With hybrid DFT (HSE06), we obtain for Mn<sub>3</sub>TiO<sub>8</sub> (manganese titanium oxide) (No. 186) a maximum absolute site-projected moment within Mn spheres of 2.66 μ_B.